First-principles data

DFT-r2SCAN gives the (001) surface of RbTiSe2 (C2/c) (11.0 Å film) an EA of 4.00 eV.